{"formula": "Ca3Hg2", "sg": "P4/mbm, No. 127", "xc": "r2SCAN", "free-carrier plasma frequency [eV]": 4.01, "√⟨v_F²⟩ [×10⁵ m/s]": 5.23, "resistivity–mean free path product (ρλ) [×10⁻¹⁶ Ω m²]": 16.8, "plasma frequency along the direction where it is lowest [eV]": 3.80, "ω_p,max [eV]": 4.41, "ρ_0λ along the best axis [×10⁻¹⁶ Ω m²]": 14.7}
{"formula": "Ti3Sn", "sg": "Pm-3n", "xc": "r2SCAN", "free-carrier plasma frequency [eV]": 2.81, "√⟨v_F²⟩ [×10⁵ m/s]": 3.06, "resistivity–mean free path product (ρλ) [×10⁻¹⁶ Ω m²]": 19.7, "spin polarization of the current [%]": 18}
{"formula": "Sc2MnIn", "sg": "P4/mmm, No. 123", "xc": "r2SCAN", "free-carrier plasma frequency [eV]": 3.94, "√⟨v_F²⟩ [×10⁵ m/s]": 3.90, "resistivity–mean free path product (ρλ) [×10⁻¹⁶ Ω m²]": 14.7, "plasma frequency along the direction where it is lowest [eV]": 3.04, "ω_p,max [eV]": 4.31, "ρ_0λ along the best axis [×10⁻¹⁶ Ω m²]": 12.7}
{"formula": "VZn2", "sg": "I4/mmm, No. 139", "xc": "r2SCAN", "free-carrier plasma frequency [eV]": 4.37, "√⟨v_F²⟩ [×10⁵ m/s]": 5.77, "resistivity–mean free path product (ρλ) [×10⁻¹⁶ Ω m²]": 17.4, "plasma frequency along the direction where it is lowest [eV]": 3.07, "ω_p,max [eV]": 4.90, "ρ_0λ along the best axis [×10⁻¹⁶ Ω m²]": 14.2}
{"formula": "Y5Ni2Al3", "sg": "Cmcm, No. 63", "xc": "r2SCAN", "free-carrier plasma frequency [eV]": 1.99, "√⟨v_F²⟩ [×10⁵ m/s]": 2.11, "resistivity–mean free path product (ρλ) [×10⁻¹⁶ Ω m²]": 28.5, "plasma frequency along the direction where it is lowest [eV]": 1.62, "ω_p,max [eV]": 2.17, "ρ_0λ along the best axis [×10⁻¹⁶ Ω m²]": 25.4}
{"formula": "Sc6PdGa3", "sg": "P21/m", "xc": "r2SCAN", "free-carrier plasma frequency [eV]": 1.67, "√⟨v_F²⟩ [×10⁵ m/s]": 1.63, "resistivity–mean free path product (ρλ) [×10⁻¹⁶ Ω m²]": 31.1, "plasma frequency along the direction where it is lowest [eV]": 1.49, "ω_p,max [eV]": 1.96, "ρ_0λ along the best axis [×10⁻¹⁶ Ω m²]": 23.1}
{"formula": "La6PSe2S3", "sg": "C2/m, No. 12", "xc": "r²SCAN+rVV10", "free-carrier plasma frequency [eV]": 3.96, "√⟨v_F²⟩ [×10⁵ m/s]": 5.73, "resistivity–mean free path product (ρλ) [×10⁻¹⁶ Ω m²]": 19.0, "plasma frequency along the direction where it is lowest [eV]": 3.63, "ω_p,max [eV]": 4.24, "ρ_0λ along the best axis [×10⁻¹⁶ Ω m²]": 16.9}
{"formula": "WPt8", "sg": "I4/mmm, No. 139", "xc": "r2SCAN", "free-carrier plasma frequency [eV]": 5.29, "√⟨v_F²⟩ [×10⁵ m/s]": 4.39, "resistivity–mean free path product (ρλ) [×10⁻¹⁶ Ω m²]": 8.80, "plasma frequency along the direction where it is lowest [eV]": 5.19, "ω_p,max [eV]": 5.49, "ρ_0λ along the best axis [×10⁻¹⁶ Ω m²]": 8.12}
{"formula": "Y3Ni6Ga2", "sg": "Im-3m, No. 229", "xc": "r2SCAN", "free-carrier plasma frequency [eV]": 2.15, "√⟨v_F²⟩ [×10⁵ m/s]": 2.08, "resistivity–mean free path product (ρλ) [×10⁻¹⁶ Ω m²]": 25.7}
{"formula": "CuGaTiTe3", "sg": "P2_1/m, No. 11", "xc": "r²SCAN+rVV10", "free-carrier plasma frequency [eV]": 0.52, "√⟨v_F²⟩ [×10⁵ m/s]": 1.66, "resistivity–mean free path product (ρλ) [×10⁻¹⁶ Ω m²]": 342, "plasma frequency along the direction where it is lowest [eV]": 0.27, "ω_p,max [eV]": 0.74, "ρ_0λ along the best axis [×10⁻¹⁶ Ω m²]": 184}
{"formula": "IrSn4", "sg": "P3_121, No. 152", "xc": "r2SCAN", "free-carrier plasma frequency [eV]": 1.91, "√⟨v_F²⟩ [×10⁵ m/s]": 3.57, "resistivity–mean free path product (ρλ) [×10⁻¹⁶ Ω m²]": 51.0, "plasma frequency along the direction where it is lowest [eV]": 1.43, "ω_p,max [eV]": 2.62, "ρ_0λ along the best axis [×10⁻¹⁶ Ω m²]": 28.5}
{"formula": "Pd2NiAl", "sg": "I4/mmm, No. 139", "xc": "r2SCAN", "free-carrier plasma frequency [eV]": 3.88, "√⟨v_F²⟩ [×10⁵ m/s]": 3.28, "resistivity–mean free path product (ρλ) [×10⁻¹⁶ Ω m²]": 13.3, "plasma frequency along the direction where it is lowest [eV]": 3.57, "ω_p,max [eV]": 4.43, "ρ_0λ along the best axis [×10⁻¹⁶ Ω m²]": 11.1}